InScLa2N4 (P4/mmm) by PET-MAD-S 1.6 (machine-learned potential) (remark: without LO-TO splitting) → ω_max(Γ) 448 cm^-1
Al2PdCuTa2 (C2/m) by GGA-PBEsol (remark: without LO-TO splitting) → ω_max(Γ) 498 cm^-1